First-principles data

Calculations on YScNi [P6̄2m] with r²SCAN yield a heat of formation of -0.28 eV atom⁻¹.
With r2SCAN+rVV10, we obtain for 6R-TaSe₂ a heat of formation of -0.93 eV atom⁻¹.
Calculations on a (110) slab of Fe₂VAl [Fm3̄m] with r²SCAN (remark: on (110), with the saddle 0.20 eV below the gas) yield an activation barrier Ea for dissociative adsorption of H₂(g) calculated with the r2SCAN functional of 0.00 eV.
Calculations on WSiAs [C2/m] with r2SCAN+rVV10 yield a magnetic moment per atom of 0.00 μB per atom.
With r²SCAN, we obtain for CeTh₂O₆ [I4/mmm] a magnetic moment per atom of 0.00 μB per atom.
With VASP (LDA), we obtain for ballistically displaced Si in InP subjected to +1% strain an Ed of 8.91 eV, a barrier for return to the original site of 0.887 eV and a defect-pair relaxation volume of 6.65 Å^3.
Calculations on Gd₂CBr [R3̄m] with r²SCAN yield a largest local moment of 7.04 μB, a spontaneous magnetization of 1.98 T, an absolute value of the spin polarization at EF of 25 % and a min(E_non-FM) − EFM of 5 meV per magnetic atom.
Calculations on a (100) slab of defect chalcopyrite ZnGa₂Se₄ with r2SCAN+rVV10 yield a depth of the valence band maximum below the vacuum level in semilocal DFT of 6.60 eV and an electron affinity at the semilocal level of 4.45 eV.